DFT results

| compound | space group | case | theory | result |
|---|---|---|---|---|
| rhombohedral Ga4Al2PAs5 | R3 | N-for-P substitution (NP), substituted fraction x = 1/4 | r2SCAN | energy of substitution 1.31 eV |
| BaMnWO6 | P312 | (11-20) surface, 5.1 Å film | r2SCAN | maximum local spin moment 2.397 μ_B |
| orthorhombic WIrRh2 | Amm2 | neutral vacancy on the Rh sublattice (VRh) (site 3 of 3), supercell of 32 atoms | r²SCAN+SOC | near-Fermi-level density of states (DOS, window half-width ≈ 0.4 eV) 0.612 states/eV per atom |
| In3GaSbAs3 | Pm | - | LDA | average volume per atom 27.0 Å^3/atom |